First-principles data

With rVV10, we obtain for mercuric chloride (HgCl2) [P3m1] a formation energy from the elements of -0.73 eV atom⁻¹. As measured, HgCl2 (orthorhombic, Pnma) has a formation enthalpy of -224.3 kJ/mol.